Q: What does HSE06+D3(BJ) give for triclinic ordered AlSeBr₀.₂₅Cl₀.₂₅I₀.₅ in P1, no. 1?
A: The calculated Eg is 2.8 eV.

Task: estimate the HSE06 result for rhombohedral BiTlAg₂Cl₆ in R3, no. 146 (under biaxial strain of +3% in the (0001) plane).
Answer: calculated Eg 4.0 eV

Task: estimate the HSE12s result for Ti5AlC2 in P-6m2 (on the lattice of Zr5AlC2).
Answer: calculated Eg 0.0 eV

Task: estimate the HSE06 result for orthorhombic ordered TiMo₀.₅W₀.₅Ge₂Si₂ in C222, no. 21.
Answer: calculated Eg 0.0 eV

In the lab, WO3 (P21/c) shows a band gap of 2.7 eV (n-type).
Task: estimate the r2SCAN0 result for alpha-WO₃ in P4/nmm, no. 129.
Answer: calculated Eg 2.8 eV

Task: estimate the HISS result for orthorhombic ordered In₀.₂₅Al₀.₇₅Sb in Pmm2, no. 25.
Answer: calculated Eg 1.8 eV

Q: What does evGW0@r2SCAN give for rhombohedral ordered Mg₀.₂₅Zn₀.₇₅Se₀.₇₅Te₀.₂₅ in R3m, no. 160?
A: The calculated Eg is 2.2 eV.

Task: estimate the r2SCAN result for BaAlCu2 in R3m (on the lattice of BaMgCu2).
Answer: calculated Eg 0.0 eV

Task: estimate the LDA result for cubic NiRuHfSc in F-43m, no. 216.
Answer: calculated Eg 0.0 eV

Task: estimate the GW (G0W0 from HSE06) result for tetragonal CuAsN₂ in I-42d, no. 122 (using the CuPN₂ cell parameters).
Answer: calculated Eg 2.3 eV

Q: What does PBEsol+DMFT give for cubic Mo₂VNb in Fm-3m, no. 225?
A: The calculated Eg is 0.0 eV.

Task: estimate the vdW-DF3-opt1 result for TiMnRhPb in F-43m.
Answer: calculated Eg 0.0 eV

Task: estimate the HSE06 result for tetragonal ZnFeTi₄ in P4/mmm, no. 123.
Answer: calculated Eg 0.0 eV

Q: What does r2SCAN give for monoclinic ordered Hf₁.₅Zr₀.₅ZnN in Cm, no. 8?
A: The calculated Eg is 0.0 eV.

Q: What does PBEsol give for hexagonal AuCaSb in P6₃mc, no. 186 (uniaxial strain ∥ [1-100]: +2.4%)?
A: The calculated Eg is 0.0 eV.

Q: What does HSE06+D3(BJ) give for monoclinic In₆TeS₅ in Cm, no. 8?
A: The calculated Eg is 1.5 eV.